[DFT (r2SCAN)] Ti4GeN3 (#194): phonon-limited resistivity at 300 K along the most conductive direction (r2SCAN) = 29.89 micro-ohm cm, resistivity ratio of the least conductive to the most conductive direction at the r2SCAN level = 1.27, phonon-limited resistivity at 77 K from the Ziman formula (r2SCAN) = 2.66 micro-ohm cm, phonon-limited (1/ρ)(dρ/dT) at T = 300 K = 0.437 % per K, τ_Drude (300 K, r2SCAN) = 8.1 fs, r2SCAN plasma frequency = 4.34 eV
[DFT (r2SCAN)] ScMgAu2 (#225): phonon-limited resistivity at 300 K along the most conductive direction (r2SCAN) = 12.66 micro-ohm cm, resistivity ratio of the least conductive to the most conductive direction at the r2SCAN level = 1.00, phonon-limited resistivity at 77 K from the Ziman formula (r2SCAN) = 2.73 micro-ohm cm, phonon-limited (1/ρ)(dρ/dT) at T = 300 K from r2SCAN = 0.345 % per K, τ_Drude (300 K, r2SCAN) = 8.6 fs, r2SCAN plasma frequency = 6.71 eV
[DFT (r2SCAN)] LuNiZnSi2 (I-4m2): phonon-limited resistivity at 300 K along the most conductive direction (r2SCAN) = 10.06 micro-ohm cm, resistivity ratio of the least conductive to the most conductive direction at the r2SCAN level = 1.21, phonon-limited resistivity at 77 K from the Ziman formula (r2SCAN) = 1.53 micro-ohm cm, phonon-limited (1/ρ)(dρ/dT) at T = 300 K from r2SCAN = 0.381 % per K, τ_Drude (300 K, r2SCAN) = 23.3 fs, r2SCAN plasma frequency = 4.44 eV
[DFT (r2SCAN)] Hf3TlC2 (#194): phonon-limited resistivity at 300 K along the most conductive direction (r2SCAN) = 12.16 micro-ohm cm, resistivity ratio of the least conductive to the most conductive direction at the r2SCAN level = 4.64, phonon-limited resistivity at 77 K from the Ziman formula (r2SCAN) = 2.62 micro-ohm cm, phonon-limited (1/ρ)(dρ/dT) at T = 300 K from r2SCAN = 0.393 % per K, τ_Drude (300 K, r2SCAN) = 18.8 fs, r2SCAN plasma frequency = 3.98 eV
[DFT (r2SCAN)] AcNiGe2Si (I4mm): phonon-limited resistivity at 300 K along the most conductive direction (r2SCAN) = 10.04 micro-ohm cm, resistivity ratio of the least conductive to the most conductive direction at the r2SCAN level = 3.47, phonon-limited resistivity at 77 K from the Ziman formula (r2SCAN) = 1.87 micro-ohm cm, phonon-limited (1/ρ)(dρ/dT) at T = 300 K from r2SCAN = 0.372 % per K, τ_Drude (300 K, r2SCAN) = 16.0 fs, r2SCAN plasma frequency = 4.82 eV
[DFT (r2SCAN)] PrH2 (Fm-3m): phonon-limited resistivity at 300 K along the most conductive direction (r2SCAN) = 21.99 micro-ohm cm
[DFT (r2SCAN)] U2Mo (P6/mmm): phonon-limited resistivity at 300 K along the most conductive direction (r2SCAN) = 43.81 micro-ohm cm, resistivity ratio of the least conductive to the most conductive direction at the r2SCAN level = 1.36, phonon-limited resistivity at 77 K from the Ziman formula (r2SCAN) = 10.58 micro-ohm cm, phonon-limited (1/ρ)(dρ/dT) at T = 300 K from r2SCAN = 0.347 % per K, τ_Drude (300 K, r2SCAN) = 6.8 fs, r2SCAN plasma frequency = 3.67 eV
[DFT (r2SCAN)] Li2PtAl (#216): phonon-limited resistivity at 300 K along the most conductive direction (r2SCAN) = 7.23 micro-ohm cm, resistivity ratio of the least conductive to the most conductive direction at the r2SCAN level = 1.00, phonon-limited resistivity at 77 K from the Ziman formula (r2SCAN) = 1.03 micro-ohm cm, phonon-limited (1/ρ)(dρ/dT) at T = 300 K = 0.390 % per K, τ_Drude (300 K, r2SCAN) = 11.8 fs, r2SCAN plasma frequency = 7.56 eV
[DFT (r2SCAN)] Mg2AgB3 (#166): phonon-limited resistivity at 300 K along the most conductive direction (r2SCAN) = 8.32 micro-ohm cm, resistivity ratio of the least conductive to the most conductive direction at the r2SCAN level = 3.06, phonon-limited resistivity at 77 K from the Ziman formula (r2SCAN) = 0.72 micro-ohm cm, phonon-limited (1/ρ)(dρ/dT) at T = 300 K = 0.562 % per K, τ_Drude (300 K, r2SCAN) = 17.9 fs, r2SCAN plasma frequency = 5.05 eV
[DFT (r2SCAN)] Sc2AsTe (#194): phonon-limited resistivity at 300 K along the most conductive direction (r2SCAN) = 18.36 micro-ohm cm, resistivity ratio of the least conductive to the most conductive direction at the r2SCAN level = 9.28, phonon-limited resistivity at 77 K from the Ziman formula (r2SCAN) = 3.25 micro-ohm cm, phonon-limited (1/ρ)(dρ/dT) at T = 300 K from r2SCAN = 0.375 % per K, τ_Drude (300 K, r2SCAN) = 17.5 fs, r2SCAN plasma frequency = 3.27 eV
[DFT (r2SCAN)] ScHfOs2 (#225): phonon-limited resistivity at 300 K along the most conductive direction (r2SCAN) = 5.61 micro-ohm cm, resistivity ratio of the least conductive to the most conductive direction at the r2SCAN level = 1.00, phonon-limited resistivity at 77 K from the Ziman formula (r2SCAN) = 0.86 micro-ohm cm, phonon-limited (1/ρ)(dρ/dT) at T = 300 K from r2SCAN = 0.364 % per K, electron momentum relaxation time at 300 K (Drude model) = 21.3 fs, r2SCAN plasma frequency = 6.40 eV
[DFT (r2SCAN)] HfTe (P4/nmm): phonon-limited resistivity at 300 K along the most conductive direction (r2SCAN) = 71.20 micro-ohm cm, resistivity ratio of the least conductive to the most conductive direction at the r2SCAN level = 2.07, phonon-limited resistivity at 77 K from the Ziman formula (r2SCAN) = 17.46 micro-ohm cm, phonon-limited (1/ρ)(dρ/dT) at T = 300 K from r2SCAN = 0.346 % per K, τ_Drude (300 K, r2SCAN) = 8.9 fs, r2SCAN plasma frequency = 2.53 eV
[DFT (r2SCAN)] divanadium hydride (V2H) (#21): phonon-limited resistivity at 300 K along the most conductive direction (r2SCAN) = 14.86 micro-ohm cm, resistivity ratio of the least conductive to the most conductive direction at the r2SCAN level = 1.35, phonon-limited resistivity at 77 K from the Ziman formula (r2SCAN) = 1.60 micro-ohm cm, phonon-limited (1/ρ)(dρ/dT) at T = 300 K from r2SCAN = 0.398 % per K, τ_Drude (300 K, r2SCAN) = 10.0 fs, r2SCAN plasma frequency = 5.24 eV
[DFT (r2SCAN)] DyNiCuSi2 (#129): phonon-limited resistivity at 300 K along the most conductive direction (r2SCAN) = 8.76 micro-ohm cm
[DFT (r2SCAN)] D8m pentamolybdenum trisilicide: phonon-limited resistivity at 300 K along the most conductive direction (r2SCAN) = 41.55 micro-ohm cm, resistivity ratio of the least conductive to the most conductive direction at the r2SCAN level = 1.20, phonon-limited resistivity at 77 K from the Ziman formula (r2SCAN) = 5.30 micro-ohm cm, phonon-limited (1/ρ)(dρ/dT) at T = 300 K from r2SCAN = 0.381 % per K, τ_Drude (300 K, r2SCAN) = 9.4 fs, r2SCAN plasma frequency = 3.44 eV
[DFT (r2SCAN)] Cu2In3Al (P-4m2): phonon-limited resistivity at 300 K along the most conductive direction (r2SCAN) = 5.37 micro-ohm cm, resistivity ratio of the least conductive to the most conductive direction at the r2SCAN level = 1.09, phonon-limited resistivity at 77 K from the Ziman formula (r2SCAN) = 0.93 micro-ohm cm, phonon-limited (1/ρ)(dρ/dT) at T = 300 K from r2SCAN = 0.358 % per K, τ_Drude (300 K, r2SCAN) = 14.0 fs, r2SCAN plasma frequency = 7.95 eV
[DFT (r2SCAN)] CaAg5Cd (#119): phonon-limited resistivity at 300 K along the most conductive direction (r2SCAN) = 8.16 micro-ohm cm, resistivity ratio of the least conductive to the most conductive direction at the r2SCAN level = 1.25, phonon-limited resistivity at 77 K from the Ziman formula (r2SCAN) = 1.81 micro-ohm cm, phonon-limited (1/ρ)(dρ/dT) at T = 300 K from r2SCAN = 0.345 % per K, τ_Drude (300 K, r2SCAN) = 18.4 fs, r2SCAN plasma frequency = 5.51 eV
[DFT (r2SCAN)] TiNb4MoSn2 (#115): phonon-limited resistivity at 300 K along the most conductive direction (r2SCAN) = 165.88 micro-ohm cm, resistivity ratio of the least conductive to the most conductive direction at the r2SCAN level = 1.33, phonon-limited resistivity at 77 K from the Ziman formula (r2SCAN) = 33.25 micro-ohm cm, phonon-limited (1/ρ)(dρ/dT) at T = 300 K from r2SCAN = 0.358 % per K, τ_Drude (300 K, r2SCAN) = 2.7 fs, r2SCAN plasma frequency = 2.99 eV
[DFT (r2SCAN)] LaC6O (#164): phonon-limited resistivity at 300 K along the most conductive direction (r2SCAN) = 46.85 micro-ohm cm, resistivity ratio of the least conductive to the most conductive direction at the r2SCAN level = 46.20, phonon contribution to the electrical resistivity at 77 K (Ziman formula) = 14.48 micro-ohm cm, phonon-limited (1/ρ)(dρ/dT) at T = 300 K from r2SCAN = 0.353 % per K, τ_Drude (300 K, r2SCAN) = 4.5 fs, r2SCAN plasma frequency = 3.94 eV
[DFT (r2SCAN)] Y4SbTe3 (Pm-3m): phonon-limited resistivity at 300 K along the most conductive direction (r2SCAN) = 34.92 micro-ohm cm, resistivity ratio of the least conductive to the most conductive direction at the r2SCAN level = 1.00, phonon-limited resistivity at 77 K from the Ziman formula (r2SCAN) = 7.26 micro-ohm cm, phonon-limited (1/ρ)(dρ/dT) at T = 300 K from r2SCAN = 0.344 % per K, τ_Drude (300 K, r2SCAN) = 5.7 fs, r2SCAN plasma frequency = 4.96 eV
[DFT (r2SCAN)] ScTi4B6C2 (R-3m): phonon-limited resistivity at 300 K along the most conductive direction (r2SCAN) = 9.75 micro-ohm cm, resistivity ratio of the least conductive to the most conductive direction at the r2SCAN level = 1.11, phonon-limited resistivity at 77 K from the Ziman formula (r2SCAN) = 0.24 micro-ohm cm, phonon-limited (1/ρ)(dρ/dT) at T = 300 K from r2SCAN = 0.559 % per K, electron momentum relaxation time at 300 K (Drude model) = 36.6 fs, r2SCAN plasma frequency = 3.64 eV
[DFT (r2SCAN)] Zr2B2C (#166): phonon-limited resistivity at 300 K along the most conductive direction (r2SCAN) = 7.33 micro-ohm cm, resistivity ratio of the least conductive to the most conductive direction at the r2SCAN level = 1.09, phonon-limited resistivity at 77 K from the Ziman formula (r2SCAN) = 0.36 micro-ohm cm, phonon-limited (1/ρ)(dρ/dT) at T = 300 K = 0.528 % per K, τ_Drude (300 K, r2SCAN) = 37.6 fs, r2SCAN plasma frequency = 4.10 eV
[DFT (r2SCAN)] LiHf3AlC4 (#160): phonon-limited resistivity at 300 K along the most conductive direction (r2SCAN) = 48.89 micro-ohm cm, resistivity ratio of the least conductive to the most conductive direction at the r2SCAN level = 2.32, phonon-limited resistivity at 77 K from the Ziman formula (r2SCAN) = 4.86 micro-ohm cm, phonon-limited (1/ρ)(dρ/dT) at T = 300 K = 0.483 % per K, τ_Drude (300 K, r2SCAN) = 14.7 fs, r2SCAN plasma frequency = 2.35 eV
[DFT (r2SCAN)] SrCu9Au4 (#140): phonon-limited resistivity at 300 K along the most conductive direction (r2SCAN) = 8.25 micro-ohm cm, resistivity ratio of the least conductive to the most conductive direction at the r2SCAN level = 1.30, phonon-limited resistivity at 77 K from the Ziman formula (r2SCAN) = 1.66 micro-ohm cm, phonon-limited (1/ρ)(dρ/dT) at T = 300 K from r2SCAN = 0.352 % per K, τ_Drude (300 K, r2SCAN) = 23.3 fs, r2SCAN plasma frequency = 4.84 eV